Computed values

r2SCAN energies of spin-polarised determinants predicts that NV⁻ in strained 3C-SiC (3 back-site Sn atoms, ε = (+2, +2, −2)%) has a singlet–triplet gap (ES − ET) of 0.14 eV.
HSE06+D3 gives CaLu2Se4 (calcium lutetium selenide) [R-3m] a computed band gap of 2.21 eV.
DFT (r2SCAN) gives the (01-11) surface of SiB3CP3 [P3m1] (remark: may be polar) a surface energy σ of 2.19 J m-2.
DFT (r2SCAN) predicts that interstitial hydrogen (H(i)) in D023 Pd3Tl has a H–host binding energy for a single guest atom of 0.29 eV, a volume occupied by a single inserted H atom of 2.2 Å3 and a change in total cell magnetisation on addition of one hydrogen atom of 0.00 μB.
r2SCAN+rVV10 predicts that a (11-20)-oriented surface of KAuTe (potassium gold telluride) [P6_3/mmc] has an ionization energy of 4.35 eV.
DFT (r2SCAN) gives IrPtSi (iridium platinum silicide) [Pnma] a magnetic moment of 0.00 Bohr magnetons per atom.
PBEsol gives Al2O3: α-Al2O3 with 1 C and 1 H added, and 1 Al and 2 O removed, in charge state +2, structure 37dd94 a net change in energy since the start of 0.79 eV.
r2SCAN+rVV10 gives a (010)-oriented surface of CrB-type TiB a surface energy σ of 2.32 J m-2.
r2SCAN+rVV10 predicts that RbKZrO3 (rubidium potassium zirconium oxide) [Cc] has a computed band gap of 4.30 eV.
HSE06 defect energies in mass-action equilibrium predicts that Cu2O with Na impurities at 10^18 cm⁻³, grown at 865 °C under conditions corresponding to 1 on a scale from anion-poor (0) to anion-rich (1) has a log₁₀(compensating charge density/cm⁻³) of 13.96.
r2SCAN+rVV10 gives a (100)-oriented surface of Ce-Mg-Ni compound CeMgNi4 [F-43m] (without spin polarization) a work function φ of 3.24 eV.
DFT (r2SCAN) predicts that Li2CdCl4 [Cmmm] has a density ρ of 3.06 g/cm^3, a signed distance to the hull of all other phases (positive above) of 15 meV/atom and a cohesion energy of 3.10 eV per atom.